Relaxed structures from a DFT study of Fe on Ga's site near the interface of amorphous Al2O3 on amorphous InGa3Zn2O8

They can include metastable forms and reference structures, such as a clean host or a free molecule. Learned potentials proposed many of the starting structures, and made any amorphous part.

A periodic cell (Al52FeGa29In10O158Zn20, charge -1), relaxed in r2SCAN:
270
Lattice="11 0 0 0 11 0 0 0 25.3497" pbc="T T T"
Ga 8.36 3.898 0.239
O 7.867 9.367 0.23
O 0.275 9.899 0.285
In 2.505 3.892 0.442
Zn 7.578 0.324 0.721
Zn 3.601 0.665 0.68
O 5.624 7.189 0.772
Ga 9.582 9.075 0.933
Ga 5.535 5.223 0.96
Ga 3.414 7.333 1.006
O 3.678 5.464 1.15
O 5.787 3.172 1.213
O 8.95 5.449 1.17
O 1.499 7.721 1.196
In 10.979 6.177 1.258
O 8.97 2.802 1.613
O 2.989 2.276 1.673
Zn 10.915 2.85 1.705
O 3.287 10.083 1.712
O 0.352 0.97 1.774
Zn 1.432 9.714 1.905
O 8.983 10.543 2.14
O 6.272 0.327 2.173
O 0.795 4.439 2.317
O 9.861 7.781 2.326
Ga 6.036 2.069 2.623
O 6.003 5.479 2.797
Zn 8.302 6.371 2.793
O 3.913 7.803 2.775
O 7.263 7.974 3.113
Ga 10.278 0.363 3.183
Zn 8.698 3.624 3.301
Ga 5.615 7.267 3.29
Ga 3.841 9.83 3.437
Ga 2.825 1.99 3.454
In 7.288 9.992 3.475
O 0.378 9.818 3.604
O 0.955 6.695 3.846
O 7.278 2.405 3.947
O 4.648 2.504 3.871
Zn 4.788 4.543 3.919
Ga 10.718 8.052 3.954
O 2.855 0.317 4.109
Ga 1.272 4.787 4.073
O 9.999 1.86 4.287
O 8.71 5.196 4.317
Zn 2.796 7.111 4.339
O 5.413 9.747 4.375
O 1.763 2.925 4.576
O 3.111 5.186 4.668
O 8.684 10.659 4.918
O 2.951 8.896 5.027
O 5.146 7.197 5.126
Zn 1.609 10.332 5.138
Ga 8.3 1.488 5.236
Ga 5.478 2.4 5.582
O 5.896 4.213 5.624
O 10.021 7.969 5.614
O 0.525 4.684 5.811
Zn 10.67 2.92 5.891
Ga 4.631 8.83 5.957
O 6.643 1.091 6.122
In 7.803 4.942 6.233
Zn 4.795 5.847 6.389
O 8.741 2.821 6.523
In 2.447 3.829 6.527
Zn 10.748 6.316 6.595
In 9.124 9.541 6.697
O 0.561 10.279 6.695
O 4.046 2.396 6.758
O 4.53 10.422 6.973
O 7.086 9.137 7.177
O 0.948 2.464 7.438
O 1.384 7.034 7.39
Ga 6.301 10.773 7.44
O 9.224 5.651 7.481
O 6.317 5.986 7.609
O 3.649 5.067 7.731
O 4.219 8.008 7.748
Zn 1.48 0.587 7.771
Ga 0.869 8.708 7.754
O 8.878 0.225 8.09
O 10.121 8.719 8.397
Ga 4.463 1.869 8.477
In 8.02 2.189 8.531
Ga 3.843 9.748 8.641
O 6.136 1.122 8.738
Zn 2.887 6.684 8.684
In 6.199 7.785 8.753
O 3.138 0.701 8.873
Ga 5.441 4.803 8.911
O 2.022 9.485 8.91
O 7.123 3.992 9.053
Ga 0.374 2.767 9.21
Zn 8.745 5.176 9.277
O 9.651 3.228 9.545
O 4.504 3.278 9.646
O 5.492 9.662 9.553
O 0.287 0.9 9.686
O 1.634 3.968 9.816
Ga 9.619 10.983 9.796
O 4.88 6.28 9.93
O 7.834 7.229 9.896
Ga 9.536 7.904 9.93
Zn 1.927 0.04 10.36
O 10.103 6.229 10.39
O 8.232 1.008 10.583
O 2.121 6.935 10.578
Zn 6.379 10.978 10.745
Ga 3.105 3.359 10.82
O 9.956 9.509 10.899
In 0.781 5.404 11.195
O 3.031 9.819 11.308
O 2.465 1.76 11.501
In 9.172 2.626 11.676
Ga 4.514 6.399 11.74
Zn 7.906 6.341 11.802
Ga 2.229 8.295 11.85
O 3.587 4.695 12.016
O 5.317 1.024 12.053
O 0.021 3.553 12.064
O 8.201 4.474 12.134
O 6.152 7.098 12.281
Zn 3.667 0.192 12.53
O 8.511 8.007 12.727
Fe 6.784 8.789 12.706
O 10.302 1.072 12.783
Ga 1.075 1.568 12.766
Ga 9.93 9.182 12.768
O 3.529 7.478 12.926
O 0.677 8.359 12.965
O 0.716 5.668 13.293
Ga 6.191 1.866 13.397
O 1.959 0.066 13.492
O 8.041 2.12 13.619
O 5.992 3.679 13.644
Al 0.18 4.091 13.843
Zn 4.1 4.118 13.758
Al 7.83 4.104 13.827
O 6.635 10.15 13.783
O 1.397 2.806 14.029
Al 0.755 7.101 14.26
O 9.729 10.067 14.372
Ga 9.461 0.979 14.563
O 9.552 4.035 14.567
Al 3.837 7.53 14.747
O 7.501 5.615 14.776
O 4.19 5.686 14.964
O 5.552 1.405 15.134
O 3.383 9.311 15.092
Al 2.023 10.482 15.136
O 10.323 7.313 15.234
O 5.664 7.606 15.188
O 2.143 6.876 15.269
Al 6.514 10.897 15.357
O 3.312 3.442 15.531
Al 5.87 5.849 15.594
Al 8.756 6.54 15.709
Al 1.535 2.541 15.808
O 0.852 4.33 15.845
Al 2.564 5.185 15.849
Al 9.949 9.023 15.84
O 8.123 0.393 15.93
O 10.578 1.937 15.868
O 2.322 0.965 16.039
O 0.671 9.679 16.036
O 8.307 8.263 16.097
Al 4.831 2.738 16.176
Al 9.877 3.612 16.36
O 5.848 4.171 16.476
O 5.749 9.857 16.509
Al 6.589 8.237 16.655
Al 4.092 9.352 16.737
O 8.168 2.919 16.932
O 9.079 5.228 16.909
O 6.805 6.382 17.159
O 4.12 7.688 17.167
Al 7.386 4.484 17.33
Al 8.07 1.264 17.477
O 2.64 5.33 17.607
O 2.94 10.214 17.644
O 4.391 1.97 17.665
O 1.637 2.599 17.766
Al 1.175 9.643 17.776
Al 2.765 1.04 17.905
O 10.421 3.508 18.187
Al 2.921 6.996 18.192
O 10.291 9.156 18.189
O 6.634 0.663 18.322
O 1.466 7.981 18.25
Al 1.278 4.367 18.354
O 6.914 8.581 18.409
O 9.45 0.864 18.51
Al 0.022 1.839 18.531
O 0.988 0.248 18.586
O 0.212 5.764 18.628
Al 7.333 6.896 18.89
Al 9.546 5.09 18.954
Al 10.826 7.481 18.978
O 7.613 4.786 19.071
O 9.074 6.897 19.101
Al 5.223 1.592 19.21
Al 6.468 10.094 19.334
Al 9.535 10.286 19.368
O 3.487 0.962 19.67
O 4.835 9.38 19.692
O 3.521 6.817 19.825
O 6.043 2.95 20.132
O 1.976 4.261 20.085
O 6.049 6.469 20.056
O 8.028 10.07 20.227
O 0.564 1.928 20.251
Al 1.073 0.178 20.481
Al 6.257 4.736 20.5
O 5.812 0.503 20.619
Al 4.993 7.844 20.649
O 2.193 9.767 20.606
O 9.87 4.717 20.681
O 0.27 7.527 20.703
Al 3.872 10.504 20.68
O 10.513 10.376 20.799
Al 3.02 5.507 20.856
Al 1.395 3.047 21.26
O 4.461 4.632 21.414
Al 6.65 1.857 21.476
Al 0.119 5.852 21.537
Al 1.819 8.167 21.546
O 6.335 8.542 21.675
O 3.675 8.205 21.909
Al 7.684 9.558 21.894
O 8.332 2.353 21.982
O 7.272 4.901 22.03
O 1.87 6.256 21.959
Al 8.962 4.231 22.155
O 1.1 0.431 22.283
O 2.778 2.466 22.266
O 0.483 3.977 22.411
O 4.01 10.943 22.491
Al 10.713 10.195 22.603
Al 4.219 3.416 22.678
O 9.183 9.06 22.723
O 9.854 6.043 22.773
O 7.19 0.085 22.866
O 5.71 2.478 22.854
O 0.908 8.852 23.05
Al 2.575 0.837 23.055
Al 8.513 1.346 23.461
Al 6.65 5.771 23.455
O 5.073 6.387 23.492
Al 4.291 7.914 23.502
Al 5.465 10.799 23.538
Al 9.316 7.481 23.558
O 10.024 0.481 23.886
O 9.314 3.784 23.956
Al 0.08 3.969 24.086
O 7.653 7.108 24.067
O 5.447 9.146 24.184
O 4.101 3.493 24.441
O 2.953 8.017 24.648
O 2.151 0.56 24.708
Al 5.758 2.598 24.777
O 6.692 4.575 24.836
Al 1.125 8.393 24.789
O 5.166 0.871 24.902
O 7.583 1.911 24.871
O 0.967 5.168 25.007
O 10.34 7.702 24.994
O 0.548 2.596 25.1
Al 6.649 8.193 25.091
Al 0.441 0.752 25.243

A periodic cell (Al52FeGa29In10O158Zn20, charge -1), relaxed in r2SCAN:
270
Lattice="11 0 0 0 11 0 0 0 25.3497" pbc="T T T"
Ga 8.366 3.9 0.223
O 7.865 9.369 0.22
O 0.286 9.897 0.274
In 2.51 3.892 0.429
Zn 7.568 0.329 0.713
Zn 3.609 0.669 0.682
O 5.613 7.182 0.739
Ga 9.583 9.083 0.923
Ga 5.539 5.226 0.961
Ga 3.427 7.33 1.008
O 5.778 3.185 1.202
O 3.679 5.459 1.153
O 8.94 5.459 1.155
O 1.506 7.718 1.197
In 10.975 6.18 1.254
O 8.976 2.815 1.604
O 2.985 2.281 1.673
Zn 10.92 2.857 1.692
O 3.286 10.091 1.722
O 0.352 0.975 1.758
Zn 1.432 9.702 1.902
O 8.977 10.549 2.126
O 6.264 0.344 2.17
O 0.781 4.452 2.32
O 9.854 7.79 2.323
Ga 6.025 2.087 2.616
O 5.993 5.496 2.803
Zn 8.29 6.391 2.77
O 3.915 7.806 2.782
O 7.245 7.987 3.105
Ga 10.276 0.369 3.162
Zn 8.696 3.655 3.282
Ga 5.607 7.275 3.333
Ga 3.833 9.847 3.45
Ga 2.808 2.001 3.455
In 7.273 10.005 3.466
O 0.367 9.82 3.598
O 7.27 2.442 3.931
O 4.634 2.525 3.863
Zn 4.756 4.563 3.906
O 0.935 6.707 3.862
Ga 10.694 8.061 3.961
O 2.84 0.329 4.122
Ga 1.254 4.799 4.078
O 9.994 1.863 4.266
O 8.71 5.227 4.302
Zn 2.778 7.127 4.335
O 5.404 9.757 4.389
O 1.742 2.939 4.575
O 3.091 5.204 4.673
O 8.659 10.676 4.91
O 2.939 8.907 5.039
Zn 1.585 10.338 5.14
Ga 8.294 1.514 5.207
O 5.141 7.213 5.162
Ga 5.468 2.437 5.57
O 5.887 4.248 5.616
O 10.002 7.978 5.629
O 0.504 4.688 5.821
Zn 10.69 2.892 5.865
Ga 4.612 8.847 5.98
O 6.635 1.127 6.101
In 7.798 4.978 6.213
Zn 4.788 5.842 6.406
O 8.739 2.855 6.492
In 2.419 3.849 6.544
Zn 10.728 6.315 6.597
O 4.029 2.427 6.74
In 9.108 9.562 6.686
O 0.513 10.275 6.684
O 4.524 10.445 6.992
O 7.066 9.149 7.189
O 0.937 2.435 7.431
O 1.328 7.047 7.448
Ga 6.304 10.805 7.399
O 9.177 5.718 7.496
O 6.297 6.002 7.646
O 3.625 5.088 7.745
Zn 1.476 0.557 7.778
O 4.198 8.046 7.788
Ga 0.828 8.728 7.775
O 8.821 0.241 8.068
Ga 4.431 1.918 8.457
In 8.025 2.216 8.481
O 10.089 8.84 8.485
O 6.114 1.167 8.702
Zn 2.877 6.703 8.697
Ga 3.843 9.789 8.675
In 6.169 7.816 8.774
O 3.136 0.738 8.905
O 2.001 9.555 8.874
Ga 5.436 4.832 8.95
O 7.11 3.993 9.094
Ga 0.355 2.731 9.204
Zn 8.746 5.134 9.273
O 9.636 3.214 9.521
O 5.482 9.704 9.614
O 0.234 0.863 9.696
O 4.494 3.296 9.666
O 1.621 3.948 9.783
Ga 9.578 10.905 9.768
Ga 9.479 7.897 9.944
O 4.842 6.303 9.967
O 7.759 7.288 9.986
Zn 1.893 0.059 10.378
O 10.053 6.22 10.372
Zn 6.296 0.222 10.575
O 8.203 0.978 10.561
O 2.063 6.956 10.569
Ga 3.071 3.344 10.821
O 9.793 9.467 10.995
In 0.759 5.405 11.138
O 2.986 9.809 11.303
O 2.447 1.753 11.525
In 9.145 2.559 11.656
Ga 4.488 6.324 11.788
Zn 7.833 6.288 11.781
Ga 2.193 8.287 11.865
O 0.016 3.508 11.964
O 3.502 4.669 12.044
O 5.316 1.017 12.059
O 8.259 4.424 12.155
Zn 3.684 0.147 12.521
O 6.098 6.679 12.539
O 10.31 1.087 12.836
Ga 1.088 1.562 12.813
O 3.513 7.483 12.932
O 8.421 7.874 12.926
Ga 9.815 9.095 12.853
O 0.629 8.329 12.974
O 0.633 5.64 13.264
Ga 6.209 1.809 13.423
O 1.982 0.073 13.507
Fe 6.661 8.312 13.459
O 8.05 2.09 13.65
O 6.012 3.634 13.661
Al 0.079 4.047 13.676
Zn 4.153 4.134 13.754
Al 7.842 4.064 13.835
O 6.653 10.117 13.819
O 1.313 2.856 14.075
Al 0.729 7.059 14.246
O 9.745 10.031 14.435
Ga 9.469 0.947 14.598
O 9.581 4.008 14.595
O 7.55 5.574 14.807
Al 3.785 7.514 14.766
O 4.241 5.72 14.992
O 5.803 7.659 15.049
O 3.402 9.31 15.073
Al 2.042 10.486 15.142
O 5.553 1.377 15.156
O 2.129 6.806 15.234
O 10.364 7.292 15.297
Al 6.539 10.88 15.364
O 3.331 3.445 15.501
Al 5.922 5.825 15.57
Al 8.802 6.516 15.725
Al 1.505 2.526 15.846
O 10.592 1.906 15.914
Al 2.6 5.15 15.869
Al 9.997 9.006 15.93
O 8.139 0.375 15.961
O 2.347 0.969 16.039
O 0.723 9.669 16.047
O 0.903 4.296 16.12
O 8.345 8.231 16.135
Al 4.84 2.726 16.169
Al 9.905 3.588 16.39
O 5.867 4.157 16.464
O 5.785 9.829 16.528
Al 6.65 8.242 16.701
Al 4.122 9.371 16.711
O 8.178 2.897 16.947
O 9.079 5.205 16.929
O 4.141 7.665 17.01
O 6.765 6.4 17.144
Al 7.395 4.453 17.331
Al 8.085 1.246 17.501
O 2.734 5.333 17.615
O 2.98 10.21 17.641
O 4.407 1.975 17.669
O 1.654 2.545 17.807
Al 1.223 9.635 17.78
Al 2.788 1.039 17.918
O 10.305 9.133 18.135
O 10.411 3.477 18.218
Al 1.276 4.367 18.219
Al 2.984 7.001 18.152
O 1.514 7.97 18.231
O 6.643 0.645 18.332
O 6.941 8.563 18.445
O 9.468 0.838 18.522
O 1.003 0.216 18.602
Al 0.038 1.821 18.555
O 0.221 5.758 18.573
Al 9.569 5.078 18.944
Al 7.35 6.864 18.907
Al 10.857 7.456 18.952
O 7.604 4.804 19.062
O 9.094 6.887 19.09
Al 5.242 1.579 19.212
Al 6.485 10.085 19.363
Al 9.56 10.256 19.359
O 3.513 0.947 19.671
O 4.843 9.37 19.677
O 3.565 6.832 19.791
O 1.965 4.27 20.03
O 6.068 2.936 20.126
O 6.067 6.467 20.077
O 8.056 10.071 20.232
O 0.57 1.899 20.274
Al 1.085 0.156 20.491
Al 6.252 4.726 20.504
O 5.83 0.488 20.627
O 2.21 9.752 20.597
O 9.878 4.717 20.672
O 0.292 7.511 20.675
Al 5.012 7.844 20.654
Al 3.885 10.488 20.682
Al 3.028 5.499 20.79
O 10.537 10.332 20.793
Al 1.408 3.066 21.22
O 4.462 4.618 21.374
Al 6.665 1.848 21.479
Al 0.142 5.839 21.526
Al 1.834 8.154 21.535
O 6.348 8.568 21.661
O 1.903 6.251 21.921
O 3.69 8.211 21.902
Al 7.704 9.568 21.899
O 8.345 2.351 21.978
O 7.28 4.892 22.025
Al 8.969 4.228 22.142
O 2.778 2.463 22.241
O 1.113 0.393 22.292
O 0.509 3.991 22.393
O 4.018 10.945 22.488
Al 10.726 10.175 22.604
Al 4.217 3.416 22.656
O 9.194 9.057 22.729
O 5.713 2.483 22.842
O 9.876 6.044 22.763
O 7.202 0.092 22.868
Al 2.582 0.842 23.048
O 0.913 8.821 23.043
Al 6.657 5.767 23.445
O 5.08 6.382 23.45
Al 8.528 1.353 23.462
Al 4.295 7.906 23.498
Al 5.472 10.799 23.535
Al 9.327 7.473 23.555
O 10.034 0.48 23.882
O 9.328 3.784 23.941
Al 0.094 3.977 24.069
O 7.66 7.105 24.055
O 5.452 9.144 24.172
O 4.098 3.495 24.42
O 2.96 8.008 24.647
O 2.166 0.571 24.705
Al 5.76 2.608 24.763
O 6.693 4.574 24.825
Al 1.133 8.383 24.787
O 5.176 0.875 24.898
O 7.588 1.922 24.865
O 0.971 5.175 25.001
O 10.342 7.701 24.995
O 0.559 2.603 25.085
Al 6.653 8.19 25.079
Al 0.452 0.755 25.233

A periodic cell (Al52FeGa29In10O158Zn20, charge -1), relaxed in r2SCAN:
270
Lattice="11 0 0 0 11 0 0 0 25.3497" pbc="T T T"
Ga 8.353 3.899 0.228
O 7.856 9.371 0.222
O 0.273 9.895 0.275
In 2.497 3.895 0.438
Zn 7.563 0.331 0.724
Zn 3.593 0.669 0.688
O 5.598 7.184 0.735
Ga 9.573 9.083 0.926
Ga 5.527 5.229 0.969
Ga 3.415 7.333 1.017
O 5.768 3.188 1.209
O 3.668 5.461 1.16
O 8.931 5.458 1.154
O 1.494 7.719 1.201
In 10.967 6.18 1.259
O 8.969 2.812 1.603
O 2.975 2.282 1.677
Zn 10.914 2.852 1.7
O 3.281 10.084 1.72
O 0.343 0.969 1.763
Zn 1.424 9.71 1.903
O 8.97 10.55 2.129
O 6.259 0.348 2.18
O 0.777 4.449 2.321
O 9.846 7.791 2.322
Ga 6.021 2.092 2.624
O 5.987 5.504 2.807
Zn 8.28 6.397 2.766
O 3.907 7.806 2.791
O 7.236 7.994 3.099
Ga 10.266 0.369 3.172
Zn 8.7 3.659 3.28
Ga 5.601 7.282 3.345
Ga 3.829 9.845 3.448
Ga 2.808 2.007 3.461
In 7.271 10.01 3.477
O 0.365 9.824 3.599
O 4.631 2.534 3.87
O 7.269 2.454 3.934
Zn 4.754 4.571 3.914
O 0.932 6.709 3.856
Ga 10.692 8.065 3.956
O 2.844 0.333 4.116
Ga 1.251 4.802 4.078
O 9.995 1.877 4.263
O 8.712 5.236 4.293
Zn 2.769 7.132 4.351
O 5.399 9.755 4.391
O 1.741 2.944 4.58
O 3.089 5.209 4.682
O 8.669 10.689 4.906
O 2.936 8.913 5.044
Zn 1.586 10.35 5.137
Ga 8.296 1.525 5.207
O 5.139 7.218 5.173
Ga 5.468 2.447 5.575
O 5.888 4.259 5.62
O 10.001 7.991 5.621
O 0.506 4.701 5.821
Zn 10.696 2.903 5.868
Ga 4.607 8.855 5.985
O 6.634 1.131 6.095
In 7.804 4.988 6.2
Zn 4.797 5.85 6.423
O 8.741 2.866 6.491
In 2.427 3.873 6.546
Zn 10.738 6.338 6.589
O 4.033 2.443 6.749
In 9.117 9.577 6.691
O 0.529 10.301 6.688
O 4.518 10.455 6.993
O 7.071 9.171 7.181
O 0.951 2.462 7.437
O 1.355 7.066 7.418
Ga 6.297 10.818 7.398
O 9.19 5.72 7.476
O 6.311 6.009 7.653
Zn 1.491 0.582 7.782
O 3.634 5.103 7.767
O 4.207 8.054 7.801
Ga 0.847 8.743 7.765
O 8.854 0.262 8.075
O 10.106 8.812 8.448
Ga 4.439 1.935 8.466
In 8.037 2.233 8.481
O 6.126 1.184 8.699
Zn 2.871 6.718 8.697
Ga 3.849 9.802 8.681
In 6.186 7.835 8.767
O 3.147 0.753 8.916
O 2.01 9.566 8.882
Ga 5.459 4.846 8.967
O 7.13 4.008 9.115
Ga 0.375 2.764 9.208
Zn 8.765 5.154 9.25
O 9.652 3.236 9.525
O 5.496 9.724 9.603
O 0.265 0.905 9.708
O 4.512 3.309 9.678
O 1.632 3.977 9.812
Ga 9.604 10.958 9.776
Ga 9.514 7.933 9.948
O 4.901 6.316 10.003
O 7.79 7.332 9.956
Zn 1.905 0.068 10.385
O 10.058 6.235 10.366
Zn 6.321 0.221 10.574
O 8.212 1.009 10.565
O 2.06 6.975 10.566
Ga 3.09 3.374 10.832
O 9.885 9.515 10.965
In 0.756 5.432 11.159
O 3.006 9.823 11.309
O 2.474 1.782 11.549
In 9.145 2.597 11.653
Zn 7.904 6.33 11.716
Ga 4.558 6.358 11.817
Ga 2.226 8.291 11.869
O 0.004 3.543 11.988
O 5.356 0.984 12.087
O 3.559 4.694 12.051
O 8.237 4.461 12.157
Zn 3.691 0.165 12.527
O 6.179 6.817 12.534
O 10.313 1.098 12.831
Ga 1.093 1.578 12.816
O 8.602 7.854 12.844
Ga 9.91 9.141 12.824
O 3.533 7.471 12.937
O 0.696 8.36 13.016
O 0.633 5.666 13.291
Ga 6.212 1.857 13.418
O 1.988 0.087 13.512
O 8.052 2.119 13.64
O 5.998 3.667 13.682
Al 0.074 4.073 13.702
Fe 6.923 8.08 13.711
Zn 4.109 4.119 13.772
Al 7.832 4.104 13.836
O 6.693 9.893 13.837
O 1.307 2.87 14.081
Al 0.727 7.082 14.284
O 9.752 10.036 14.432
Ga 9.463 0.946 14.587
O 9.56 4.048 14.609
O 7.508 5.627 14.801
Al 3.791 7.512 14.756
O 4.214 5.695 15.008
O 5.554 1.329 15.118
O 5.71 7.618 15.138
O 3.388 9.297 15.096
Al 2.03 10.478 15.143
O 2.132 6.818 15.262
O 10.35 7.297 15.341
Al 6.527 10.795 15.307
O 3.326 3.422 15.515
Al 5.878 5.798 15.635
Al 8.787 6.509 15.751
O 8.107 0.362 15.924
O 10.572 1.914 15.9
Al 1.496 2.525 15.85
Al 2.591 5.151 15.887
Al 9.97 9.015 15.941
O 2.326 0.963 16.043
O 0.708 9.666 16.049
O 0.899 4.297 16.122
O 8.275 8.233 16.094
Al 4.838 2.681 16.159
Al 9.877 3.577 16.398
O 5.859 4.124 16.48
O 5.767 9.826 16.543
Al 6.582 8.214 16.75
Al 4.104 9.362 16.735
O 9.047 5.189 16.94
O 8.161 2.877 16.952
O 4.157 7.675 17.108
O 6.748 6.37 17.185
Al 7.377 4.425 17.368
Al 8.057 1.215 17.479
O 2.722 5.33 17.634
O 4.401 1.943 17.661
O 2.956 10.208 17.651
O 1.638 2.539 17.813
Al 1.206 9.629 17.779
Al 2.771 1.03 17.922
O 10.269 9.12 18.116
O 10.392 3.468 18.221
Al 1.264 4.36 18.231
Al 2.964 6.998 18.187
O 1.49 7.967 18.244
O 6.632 0.628 18.343
O 9.449 0.822 18.5
O 6.932 8.546 18.471
O 0.977 0.206 18.605
Al 0.017 1.811 18.559
O 0.203 5.748 18.571
Al 7.335 6.845 18.938
Al 9.557 5.064 18.96
Al 10.84 7.445 18.957
O 7.596 4.782 19.092
O 9.08 6.873 19.1
Al 5.227 1.563 19.215
Al 6.468 10.073 19.381
Al 9.542 10.25 19.355
O 3.494 0.942 19.675
O 4.824 9.36 19.684
O 3.535 6.825 19.826
O 1.943 4.265 20.044
O 6.046 2.922 20.133
O 6.041 6.448 20.092
O 8.045 10.073 20.24
O 0.548 1.891 20.277
Al 1.069 0.147 20.493
Al 6.226 4.708 20.525
O 5.809 0.474 20.634
O 2.195 9.745 20.602
O 9.871 4.706 20.684
O 0.282 7.496 20.68
Al 4.993 7.836 20.666
Al 3.87 10.481 20.689
Al 3.007 5.487 20.817
O 10.523 10.318 20.788
Al 1.387 3.054 21.229
O 4.443 4.602 21.387
Al 6.649 1.832 21.488
Al 0.131 5.83 21.543
Al 1.823 8.147 21.543
O 6.343 8.561 21.653
O 1.886 6.246 21.948
O 3.677 8.218 21.914
Al 7.691 9.566 21.905
O 8.329 2.346 21.98
O 7.263 4.885 22.036
O 2.759 2.453 22.247
Al 8.951 4.22 22.15
O 1.094 0.388 22.292
O 0.498 3.985 22.403
O 4.002 10.943 22.495
Al 10.71 10.169 22.606
Al 4.199 3.4 22.667
O 9.181 9.053 22.733
O 5.697 2.471 22.849
O 9.856 6.037 22.771
O 7.186 0.094 22.868
O 0.899 8.818 23.046
Al 2.563 0.832 23.053
O 5.066 6.382 23.442
Al 8.516 1.355 23.469
Al 6.642 5.766 23.453
Al 4.282 7.906 23.508
Al 5.457 10.802 23.542
Al 9.313 7.469 23.561
O 10.019 0.477 23.884
O 9.314 3.771 23.944
Al 0.081 3.97 24.078
O 7.645 7.106 24.06
O 5.444 9.144 24.171
O 4.084 3.489 24.428
O 2.15 0.564 24.709
O 2.948 8.009 24.654
Al 5.746 2.605 24.773
O 6.68 4.574 24.831
Al 1.12 8.381 24.791
O 5.162 0.874 24.908
O 7.573 1.92 24.87
O 0.957 5.171 25.005
O 10.332 7.698 24.997
O 0.547 2.597 25.091
Al 6.643 8.194 25.084
Al 0.437 0.752 25.238
